## hydroxylated m-HfO2 (-111) bearing 2.3 on-top and 2.3 bridge-bonded OH/nm², after replacement of OH by Cl at 3.1/nm², one impact of a neutral 25 eV Ar atom, θ = 0° from the surface normal, impact parameter b = 0.33 Å (Hf, depth 1.4 Å) and 1.66 Å (O, depth 0.9 Å), T_slab = 0 K, depth = 0 at the topmost host atom, negative above
r2SCAN molecular dynamics results
remark: one trajectory, not a mean
projectile depth after 38 fs: -0.35 Å
projectile depth after 47 fs: -0.96 Å
projectile depth after 56 fs: -1.59 Å
projectile depth after 65 fs: -2.22 Å
projectile depth after 83 fs: -3.50 Å
projectile depth after 92 fs: -4.14 Å

## reconstructed F-terminated a-SiO2 surface, one impact of a neutral 35 eV Ar atom, incident along the normal, aimed at a point 0.1 Å from the highest atom, which is F, on a line that passes 0.10 Å from F 0.8 Å above the top and 1.02 Å from Si 0.4 Å below the top, slab at 0 K, depths below the host's highest atom, negative above it
r2SCAN molecular dynamics results
remark: the slab is thin for this impact; one trajectory, not a mean; a learned potential made the glass
projectile depth after 55.7 fs: -0.90 Å
projectile depth after 81.7 fs: -0.31 Å
projectile depth after 230.4 fs: 2.65 Å
projectile depth after 402.4 fs: 3.44 Å
projectile depth after 588.4 fs: 1.38 Å
projectile depth after 831.4 fs: -1.55 Å